Computed values

Compound, Case, Method, Remark, "Log10 of the net rate per site in s⁻¹, ignoring competing reactions (150 °C)", "Log10 of the net rate per site in s⁻¹, ignoring competing reactions (250 °C)", "Log10 of the net rate per site in s⁻¹, ignoring competing reactions (350 °C)"
"methyl-terminated amorphous SiO₂ with residual OH (2.8 Si-CH₃ and 1.4 OH per nm²), a model of SiOCH", "reaction Ru(chd)(CO)3 → Ru(chd)(CO)2* + CO (Ru(chd)(CO)3 = tricarbonyl(1,3-cyclohexadiene)ruthenium) at a full inhibitor layer of (dimethylamino)trimethylsilane (bound by SiMe3(NMe2) + H* → SiC3H9* + C2H7N; 0.7 per nm²), cell footprint 1.45 nm², gas pressure set to 10 Pa", transition-state theory on ωB97M-V//r2SCAN+rVV10, "not checked against measurements; a product has no bond to the surface, and might desorb; one patch of a glass that a learned potential made; the slab may have a lower form; with estimated vibrations", -11.4, -9.5, -8.2